First-principles data

| Compound | Space group | System | Theory | Remark | net reaction energy per atom removed [eV] |
|---|---|---|---|---|---|
| bulk solid MnCl2 | R-3m | etch reaction MnCl2(s) + Hhfac(g) → MnCl(hfac)(g) + HCl(g) | HSE06-D3(BJ)//r²SCAN+rVV10 | only r2SCAN+rVV10 has a lab check's verdict | 2.26 |
| CuCl2 (001) | - | reaction Cu* + 2 Cl* + 2 PMe3(g) → Cu vacancy + CuCl2(PMe3)2(g) at a top Cu atom (originally bonded to 4 Cl), 1.67 nm² supercell | RPBE//r²SCAN+rVV10 | not checked against measurements; a lower magnetic state may exist; its electronic state is in doubt | -0.63 |